{"formula": "GaSe3Y", "sg": "R3m, rhombohedral", "xc": "MACE-MPA-0+D3(BJ) (machine-learned potential)", "elastic stiffness constant C44 [GPa]": 18.06, "polycrystalline Poisson's ratio ν (Hill average)": 0.246}
{"formula": "Ca3Mg", "sg": "P63/mmc", "xc": "DFT-LDA", "density of electronic states g(E) within roughly 0.4 eV on either side of the Fermi level [states/eV per atom]": 1.154, "ΔE_mix vs. P63/mmc Mg and P63/mmc Ca [meV/atom]": -28.84}